When the reaction Mo(CO)5* + H2 → Mo(CO)5(H2) (which leaves the surface) on methylated amorphous SiO2 (a model of SiOCH), with 2.8 Si-CH3 and 1.4 OH per nm², carrying the product of Mo(CO)6 → Mo(CO)5* + CO (1.45 nm² cell, gas at 10 Pa) is calculated with transition-state theory on HSE06-D3(BJ)//r²SCAN+rVV10 (remark: not checked against measurements; one patch of a glass that a learned potential made; the slab may have a lower form), the k_B T² d ln k/dT for the reaction from the adsorbed state at 250 °C is 0.48 eV, the log10[k(250 °C)/s⁻¹] for the adsorbed precursor state reacting is 7.1, the lg(k_rev/s⁻¹), T = 250 °C is 9.5, the log10 k_des (k_des in s⁻¹) for the gaseous product at 250 °C is 12.7 and the lg of the reactive collision probability at the surface at 250 °C is -5.1.
When the reaction MoCl5 → MoCl4* + Cl* at a full inhibitor layer of (dimethylamino)trimethylsilane (bound by SiMe3(NMe2) + F* → C2H6N* + SiC3H9F; 2.5 per nm²) on amorphous HfO2 with a surface F density of 6.7 nm⁻² (1.19 nm² cell, gas at 10 Pa) is calculated with transition-state theory on rev-vdW-DF2//r²SCAN+rVV10 (remark: not checked against measurements; a surface atom is drawn up, over an unknown barrier; one patch of a glass that a learned potential made; the product can fall back, so it assumes a further step that takes 1 s; the slab has a lower form; with estimated vibrations), the log10 of the net turnover frequency in s⁻¹ at 250 °C, neglecting competing reactions is -4.6, the log10 of the net turnover frequency in s⁻¹ at 400 °C, neglecting competing reactions is -6.5 and the log10 of the net turnover frequency in s⁻¹ at 550 °C, neglecting competing reactions is -7.7.